Computed values

ωB97M(2) with measured sublimation enthalpies gives the reaction Co(iPr-amd)2(g) + CH3CH2OH(g) → Co(s) + 2 HiPr-amd(g) + CH3CHO(g) (HiPr-amd: N,N'-diisopropylacetamidine, iPr-amd: N,N'-diisopropylacetamidinate) (remark: the same calculation in ωB97M-V missed its lab check) a change in enthalpy on reaction, ΔH, at 298 K of -0.21 eV.